First-principles data

Formula & Case & Theory & Remark & Activation energy E_a [eV] & Reverse activation energy relative to the adsorbed products [eV] \\
\hline
amorphous SiO2 with 4.1 OH per nm² & reaction O-H* + O-GeMe3* → (O)2GeMe2* + CH4 (later ligand exchange; following O-H* + GeMe4 → O-GeMe3* + CH4; the grafted Ge is bonded to one O of the surface), 1.45 nm² cell & r2SCAN+rVV10 & this method missed its lab check on barriers; one patch of a glass that a learned potential made & 2.12 & 2.47 \\